Calculated properties

Within BEEF-vdW, Sc4InGaN2 (P-6m2, #187) is found to have a density of states within about 0.2 eV of the Fermi energy of 0.539 states/eV per atom.

Within HISS, the (110) surface of HfTiTaPd (P4mm) (11.4 Å film) is found to have a density of states within about 0.2 eV of the Fermi energy of 0.688 states/eV per atom.

Within PBEsol+D3(BJ), the (010) surface plane of CdHg2S3 (Cc, #9) (12.4 Å film) is found to have a calculated Eg^dir of 0.687 eV.

AlGa3N3P (Pm) was studied in SevenNet-l3i5 (machine-learned potential), where its Voigt–Reuss–Hill shear modulus equals 56.56 GPa, its Young's modulus (Voigt–Reuss–Hill average) equals 146.5 GPa, its maximum zone-centre phonon frequency ω_max of the modelled cell equals 648.3 1/cm, its ΔE_mix vs. Pm Al4N3P and Pm Ga4N3P equals 17.26 meV per atom, its VRH Poisson's ratio equals 0.295 and its calculated Vickers hardness (empirical relation) equals 8.540 GPa.

UFe8Al4 (C2/m) was studied in r²SCAN+SOC (remark: doubtful), where its density of states within about 0.4 eV of the Fermi energy equals 0.748 states/eV per atom, its highest spin magnetic moment among all atomic sites equals 2.443 Bohr magnetons and its magnitude of the largest atomic orbital magnetic moment equals 0.961 Bohr magnetons.

Within BEEF-vdW, the Bi(Sn) defect in MoRh6Sn (P4/mmm, #123) (1 in 4) is found to have a density of states within about 0.4 eV of the Fermi energy of 0.741 states/eV per atom.

The Ti(In) defect in AgInSe2 (R-3m, #166) (1 in 7) was studied in PBEsol, where its density of states within about 0.4 eV of the Fermi energy equals 0.302 states/eV per atom.

The (101) surface plane of BaAlGeF (P4/nmm, #129) (3.9 Å film) was studied in r²SCAN+SOC, where its ionization energy equals 3.39 eV.

Within PBEsol, the (11-20) surface plane of AgZn2Ga (R3m, #160) (5.8 Å film) is found to have a density of states within about 0.2 eV of the Fermi energy of 0.272 states/eV per atom.

Within PBEsol, the (001) surface plane of LaAl3O6 (C2/c, #15) (5.4 Å film) is found to have an electron affinity of 1.93 eV.

The (10-10) surface of TiPo (P63/mmc) (6.4 Å film) was studied in r2SCAN, where its average nearest-neighbor distance equals 2.892 angstrom, its geometric slab thickness excluding atomic radii equals 5.276 angstrom and its minimum atomic pair distance r_min equals 2.888 angstrom.

The S(O) defect (site 1 of 2) in CdBi2PbO6 (R3, #146) (1 in 24) was studied in LDA, where its calculated maximum gap around the Fermi energy equals 1.495 eV and its calculated gap between the highest occupied and lowest unoccupied levels equals 1.495 eV.